1. ordered ZrIn$_{0.5}$Al$_{0.5}$ in P4/mmm: DFT-r2SCAN density of states within about 0.2 eV of the Fermi level 0.629 states/eV per atom, mean Fermi velocity 4.264 10⁵ m/s
2. ZrNb$_{2}$Al in P4/mmm: DFT-HSE06 density of states within about 0.2 eV of the Fermi level 0.740 states/eV per atom, shear modulus (Hill average) 65.66 GPa, Young's modulus (Hill average) 168.1 GPa, elastic constant C11 194.8 GPa, elastic constant C12 108.3 GPa, elastic constant C13 80.66 GPa
3. NaIrF$_{6}$ in R$\bar{3}$m: DFT-PBEsol density of states within about 0.2 eV of the Fermi level 0.837 states/eV per atom, spin polarisation near the Fermi level -99.99 %, largest spin moment on one atom 0.984 μB
4. Y4FeRuNi2 in I4/mmm, -0.75% biaxial strain in the (110) plane: MS-B86bl density of states within about 0.2 eV of the Fermi level 0.399 states/eV per atom